Computed values

C₁₈H₁₀ClN₃O₃ [P-1, No. 2] by r2SCAN+rVV10 -> C 2p orbital occupancy per atom 2.6, barycentre of the filled part of the C 2p band referenced to the valence band edge Ev -5.29 eV, H 1s orbital occupancy per atom 0.7, barycentre of the filled part of the H 1s band referenced to the valence band edge Ev -5.99 eV, O 2p orbital occupancy per atom 4.4, barycentre of the filled part of the O 2p band referenced to the valence band edge Ev -4.61 eV